DFT results

Q: What does TM give for monoclinic Sc<sub>4</sub>Cu<sub>3</sub>AuGa<sub>4</sub> (space group Pm)?
A: The density of states within about 0.4 eV of the Fermi level is 0.561 states/eV per atom.

Q: What does DFT-PBEsol give for substitutional Ti on the Nb site in monoclinic SrAlNbO<sub>5</sub> (space group C2/c) (1 in 4)?
A: The substitution energy is 1.7 eV.

Task: estimate the SevenNet-l3i5 (machine-learned potential) result for orthorhombic IrPdGe<sub>2</sub> (space group Pmn2<sub>1</sub>).
Answer: lowest optical phonon at the zone centre (negative if imaginary) 61.70 cm⁻¹

Q: What does r2SCAN+rVV10 give for a trigonal GaPbIO<sub>6</sub>(11-20) slab (space group P312) (10.3 Å film)?
A: The theoretical smallest direct gap is 2.473 eV.